Simulation summary

[r²SCAN] Al3Sc (space group Pm-3m), free-standing 0.94 nm thick (111) film, 4 atomic layers, 300 K, current along [10-1] (remark: not checked against measurements): relative conductivity σ/σ_bulk (constant-τ approximation, same τ for both) = 0.370